Simulation summary

## C$_{14}$H$_{14}$NiO$_{16}$ (space group P$\bar{1}$)
r²SCAN results
largest on-site spin moment: 1.702 μB